Computed values

We ran r²SCAN on AlVO4 in C2/m, monoclinic and found that its energy of formation is -2.8 eV per atom.
We ran r²SCAN+rVV10 on Mg2ThSe4 in Cccm, orthorhombic and found that its volume is 25 Å³ per atom.